Computed values

Compound	Space group	System	Method	Lowest zone-center optical phonon frequency (negative if imaginary) [cm^-1]
TaW2S4	C2/m	on the lattice of VW2S4	PET-OMat-S (machine-learned potential)	111.1
Ba<sub>6</sub>PtAg	Amm2	same cell size and shape as Ca<sub>6</sub>PtAg	r²SCAN	32.27
Rh<sub>2</sub>MnAl	P4/mmm	-	HSE06	135.5
Ta<sub>2</sub>Pb	I4/mmm	biaxially strained by -2.4% in the (110) plane	HSE06	120.4